With r2SCAN, we obtain for KLaHf2S6 in No. 12 a G of 15 GPa and a modulus of elasticity of 38 GPa.
With an optimally tuned hybrid with spin-orbit coupling, we obtain for KLi2NbO4 in No. 121 a theoretical bandgap of 7.8 eV.
Calculations on SrCdO2 in No. 166 with r²SCAN+rVV10 yield a magnetic moment per atom of 0.0 μB/atom.
When RbBr (Fm-3m) is measured, the electronic permittivity is 2.33 (rock-salt, square of optical refractive index). With r2SCAN, we obtain for rocksalt rubidium bromide an optical dielectric constant calculated with r2SCAN of 2.45.
With r2SCAN, we obtain for BaReO3 in No. 194 a theoretical smallest direct gap of 1.31 eV.
With HSE06 with spin-orbit coupling, we obtain for Pb3Te2Se in No. 44 an Eg,dir − Eg (HSE06+SOC) of 0.01 eV and a HSE06 band gap reduction due to spin-orbit coupling of 0.76 eV.
With r2SCAN, we obtain for Mo2Ir2PtB5 in No. 44 an atomic volume of 11 A^3/atom.
Calculations on CaBi2S4 in No. 166 with r²SCAN+rVV10 yield an atomic volume of 25 A^3/atom.
Calculations on Ca2FeO3Br in No. 129 with r²SCAN+U yield a highest magnetic moment on any atom of 3.76 Bohr magnetons, a net magnetization of 0.00 T and a lowest energy among non-FM spin configurations, referenced to FM of -219 meV per magnetic atom.
With r2SCAN, we obtain for lithium nitridovanadate in No. 121 a magnetic moment per atom of 0.0 μB/atom.
With r2SCAN, we obtain for AlRe2O6 in No. 14 a magnetic moment per atom of 0.0 μB/atom.
With r2SCAN, we obtain for ThMn2B2 in No. 70 an atomic volume of 14 A^3/atom.